Within HSE12, Mg2TaO3 (#164) (remark: doubtful: a missing or small moment may come from starting with too little spin, or none) is found to have a calculated bandgap energy of 0.00 eV.

Within HSE06, ordered Cs2Se0.5Te0.5 (#123) is found to have a calculated bandgap energy of 2.57 eV.